Computed values

bare RuAl(110), Ru atom (in O3Ru; bonded to 3 O, and to 2 Ru of the surface) of reacted RuO4 (split into O2Ru (on Al and Ru) and 2 × O (on Al and Ru)), coverage 1.00 per nm² by PBEsol ΔSCF on r2SCAN+rVV10 geometries (remark: its lab check passed, but had no case like this; other products may be lower; less sure for a transition metal in a compound) => Ru 3d5/2 core-level shift with respect to the substrate line 2.09 eV